Calculated properties

With MS-PBEl, we obtain for tetragonal Ag3Al [I4/mmm] a volume of 16.5 Å^3/atom.

With MACE-MPA-0 (machine-learned potential), we obtain for monoclinic ordered Rb0.5Na0.5O3 [C2/m] (remark: doubtful: it relaxed to a cell whose proportions differ from the given one's by over 8%) a volume of 16.8 Å^3/atom.

With r²SCAN, we obtain for orthorhombic LaAlTa2O8 [Cmmm] a formation energy of -3.17 eV atom⁻¹.

Calculations on orthorhombic ordered Ga0.25Sc0.25In0.5N [Cmmm] with GGA-PBEsol (remark: without LO-TO splitting) yield a highest optical phonon frequency at Γ of 620 1/cm.